{"formula": "InAlO₃", "sg": "R3̄c", "case": "lattice parameters set to LaAlO₃ values", "xc": "DFT-LDA", "computed E_gap [eV]": 1.51}
{"formula": "CdZnSe₂", "sg": "R3m", "xc": "DFT-LDA", "remark": "without LO-TO splitting", "highest phonon wavenumber at q = 0 (without LO–TO splitting) [cm^-1]": 231}
{"formula": "hexagonal diamond Si", "xc": "GGA-PBEsol", "ρ_calc [g/cm^3]": 2.325, "mean nearest-neighbor separation [Å]": 2.349, "unit-cell edge length a [Å]": 3.827, "c-axis lattice parameter [Å]": 6.326, "average Si-site bond length (4 nearest neighbors) [Å]": 2.353, "expt.": "a = 3.8, c = 6.28 Å (δ-Si, α-La type, decompressed from β-Si); Si (phase not stated): density 2.33 g/cm³ (77 K)"}
{"formula": "HfTiNb2Si8", "sg": "Imm2", "xc": "GGA-PBEsol", "unit-cell edge length a [Å]": 3.569, "length of lattice vector b [Å]": 7.191, "c-axis lattice parameter [Å]": 13.88, "ρ_calc [g/cm^3]": 5.936, "mean nearest-neighbor separation [Å]": 2.514}
{"formula": "SnSi₄C₅", "sg": "R3m", "case": "6 GPa", "xc": "PBE0+D3(BJ)-ATM", "computed direct band gap [eV]": 4.288}
{"formula": "HgZnSeTe", "sg": "R3m", "case": "-3% biaxial strain parallel to (101̄0)", "xc": "r²SCAN", "c-axis lattice parameter [Å]": 20.58, "ρ_calc [g/cm^3]": 6.992, "mean nearest-neighbor separation [Å]": 2.527, "minimum first-shell distance around Se [Å]": 2.413, "longest Se bond length in the first coordination shell [Å]": 2.668, "(101̄0) out-of-plane strain [%]": 2.989}
{"formula": "Mg₂Cd₄SeTe₅", "sg": "Pmm2", "xc": "GGA-PBEsol", "remark": "without LO-TO splitting", "highest phonon wavenumber at q = 0 (without LO–TO splitting) [cm^-1]": 282}
{"formula": "KSn₂AsF₂", "sg": "P6̄m2", "case": "2 GPa", "xc": "GGA-PBEsol", "computed E_gap [eV]": 0.00}
{"formula": "Co₅O₈", "sg": "F4̄3m", "xc": "GGA-PBEsol", "formation enthalpy [eV atom⁻¹]": -1.02}
{"formula": "ScInAlN3", "sg": "Imm2", "xc": "GGA-PBE", "computed direct band gap [eV]": 1.865}
{"formula": "Ga₄Al₂N₃As₃", "sg": "P3m1", "case": "-1% biaxial strain parallel to (0001)", "xc": "PET-MAD-S 1.6 (machine-learned potential)", "strain energy [meV per atom]": 1.795, "average in-plane stress (tensile positive) [GPa]": -1.784}
{"formula": "PbSiGe₂", "sg": "P4̄m2", "case": "P4̄m2 site ordering", "xc": "GGA-PBEsol", "V/N [Å3/atom]": 25.9}
{"formula": "TlBi", "sg": "R-3m", "xc": "GGA-PBEsol", "V/N [Å3/atom]": 29.8}
{"formula": "Pt2InSb", "sg": "Pmn21", "case": "on the lattice of Pt2InAs", "xc": "GGA-PBEsol", "mean nearest-neighbor separation [Å]": 2.635, "average Sb-site bond length (6 nearest neighbors) [Å]": 2.658}
{"formula": "MgZn₄O₅", "sg": "I4̄m2", "case": "+2% biaxial strain parallel to (110)", "xc": "GGA-PBEsol", "unit-cell edge length a [Å]": 3.218, "c-axis lattice parameter [Å]": 23.09, "ρ_calc [g/cm^3]": 5.089, "mean nearest-neighbor separation [Å]": 1.978, "minimum first-shell distance around O [Å]": 1.972, "longest O bond length in the first coordination shell [Å]": 1.985}
{"formula": "Ge2CO6", "sg": "C222", "case": "at 2.5 GPa", "xc": "r²SCAN", "V/N [Å3/atom]": 12.7}